Computed values

LaY2RhPd2Sn3 (Amm2), (010) surface, 12.9 Å film / HSE06 (remark: doubtful: it includes the strain energy of another functional's geometry) / surface energy: 1.25 J/m2
SnSe (I4/m), Bi substituting for Sn, 1 in 12 / r2SCAN / lattice constant a: 11.71 Å / lattice constant c: 3.904 Å / mean distance from the doped site to its 4 nearest neighbours: 2.856 Å / change in volume per atom: -2.136 %
Ni2Si (P4/nmm), (100) surface, 8.5 Å film / r2SCAN+rVV10 / density of states within about 0.2 eV of the Fermi level: 0.343 states/eV per atom
orthorhombic HfSnTe₄ (Cmc2₁), neutral point defect Xeᵢ, 36-atom cell / HSE06+D3(BJ) / calculated widest gap near the Fermi level: 0.746 eV / calculated gap between filled and empty levels: 0.746 eV
orthorhombic TiTaW₄ (Cmmm) / PET-OMAD-S (machine-learned potential) / energy of formation: -0.09 eV/atom
rhombohedral V₂WMo₂(101̄1) (R3̄m), 7.2 Å film / r2SCAN+rVV10 / density of states within about 0.2 eV of the Fermi level: 1.018 states/eV per atom
rhombohedral Y₅N (R3̄m) / HSE06 (remark: doubtful: it includes the strain energy of another functional's geometry) / energy of formation: -0.55 eV/atom
monoclinic YLuGe₂O₇ (C2) / mBEEF / mean electron mass: 0.45 m_e
rhombohedral BN, neutral point defect Bᵢ, 50-atom cell, B-rich / r2SCAN+rVV10 / defect formation energy: 6.81 eV
hexagonal Ti₄NiGaN₂(112̄0) (P6̄m2), 7.4 Å film / HSE06 (remark: doubtful: it includes the strain energy of another functional's geometry) / surface energy: 2.18 J/m2
cubic double perovskite Sr₂AlTaO₆, point defect As_{Al}, 1 in 4 / PET-OMat-S (machine-learned potential) / substitution energy: 6.58 eV
Ag3NO3Se (R3c), Br substituting for Se, 1 in 4 / PET-OMat-S (machine-learned potential) / substitution energy: 4.11 eV
hexagonal BaCaNi₄Ge₂ (P6̄m2) / r2SCAN / density of states within about 0.4 eV of the Fermi level: 0.595 states/eV per atom
MgBeSnPbP4 (I-4) / PBEsol / bulk modulus: 65 GPa
tetragonal SnS(110) (I4/m), 11.8 Å film / HSE06 / surface energy: 0.06 J/m2
cubic TaFe(110) (Pm3̄m), 6.4 Å film / PBEsol / surface energy: 2.60 J/m2
monoclinic Ti₄CoBi₂ (C2/c), neutral point defect Vac_{Ti}, 28-atom cell, from the pure elements / PET-OMat-S (machine-learned potential) / defect formation energy: 1.76 eV
rhombohedral V₄Mo(0001) (R3̄m), 8.7 Å film / HSE06 / calculated band gap: 0.00 eV
tetragonal YSc₄(110) (I4/mmm), 7.0 Å film / HISS / density of states within about 0.2 eV of the Fermi level: 1.148 states/eV per atom
tetragonal Nb₄N₅ (I4/m), point defect S_{N} (4-fold site), 1 in 20 / PBEsol / substitution energy: 1.77 eV
monoclinic Ba₃SrAu₄Sn₄ (C2/m) / PBEsol / energy of formation: -0.69 eV/atom
Rb2PdSe2 (Immm), neutral Se interstitial, 35-atom cell / rev-vdW-DF2 / calculated widest gap near the Fermi level: 0.889 eV / calculated gap between filled and empty levels: 0.889 eV
Nb5Mo4Co (P4/mmm) / PBEsol / calculated band gap: 0.00 eV
monoclinic CaTiGe₂O₇ (C2), point defect P_{O} (site 2 of 4), 1 in 21 / r2SCAN+D3(BJ)-ATM (remark: doubtful: it includes the strain energy of another functional's geometry) / substitution energy: 6.17 eV